Simulation summary

Within DFT (PBEsol), trigonal Ta2Nb2CN (P3m1) is found to have a computed band gap Eg of 0.0 eV.
A Ba_{Sr} center in tetragonal SrScAs (I4/mmm) (1/10 substitution) was studied in vdW-DF3-opt2, where its density of states within about 0.4 eV of the Fermi energy equals 1.093 states/eV per atom.
Within DFT-LDA, the (100) surface of CdC4N2H4Cl2 (C2/m) (11.5 Å film) is found to have a valence band maximum below the vacuum level of 6.4 eV.
A neutral Al vacancy (next to 8 Al and 5 Cu) in AgCu2Al5 (Cm) (24-atom cell, from the pure elements) was studied in DFT (PBEsol), where its defect formation energy equals 1.3 eV.
A neutral In_{Ga} center in hexagonal Ba3In3Ga2 (P6_3/mmc) (32-atom supercell) was studied in r2SCAN meta-GGA, where its density of states within about 0.4 eV of the Fermi energy equals 0.473 states/eV per atom.
A neutral V_{S} center (next to 4 Cd) in cubic CdZnS2 (F-43m) (32-atom supercell) was studied in r²SCAN+D3(BJ), where its computed widest DOS gap near the Fermi level EF equals 2.041 eV and its computed energy separation between the highest filled and lowest empty states equals 2.041 eV.
Within HSE06 hybrid DFT, rhombohedral CsRhSe2 (R3m) is found to have a computed widest DOS gap near the Fermi level EF of 1.856 eV and a computed energy separation between the highest filled and lowest empty states of 1.856 eV.
A Ti_{Mo} center in layered hexagonal MgMoN2 (1/8 substitution) was studied in optB88-vdW, where its computed energy separation between the highest filled and lowest empty states equals 0.000 eV.
Within BEEF-vdW, a Co_{Ni} center in cubic MgTiNi4 (F-43m) (1/16 substitution) is found to have a density of states within about 0.4 eV of the Fermi energy of 0.924 states/eV per atom.
A (010) slab of monoclinic SrScCuTe3 (P2_1/m) (film thickness 4.2 Å) was studied in DFT-LDA, where its valence band maximum below the vacuum level equals 5.5 eV.
tetragonal CuNiCo6Al4 (I4/mmm) was studied in HSE06 hybrid DFT (remark: doubtful: the cell isn't fully relaxed), where its density of states within about 0.4 eV of the Fermi energy equals 0.263 states/eV per atom, its spin polarization ratio near the Fermi energy equals 6.44 % and its maximum local spin moment equals 1.710 Bohr magnetons.
A neutral H_{i} center in cubic ScPdCuSn (F-43m) (32-atom supercell) was studied in r2SCAN meta-GGA, where its largest displacement of a host atom equals 0.175 angstrom.